Computed values

DFT (r2SCAN) gives Si substituting for Ni at the (110) twin boundary in MnP-type NiSi (substituting on the most compressed Ni site, one antisite atom per 0.68 nm²) (remark: not checked against measurements) an E_seg vs. substitutional solute in bulk NiSi (E_seg < 0: segregation favored) of -0.16 eV.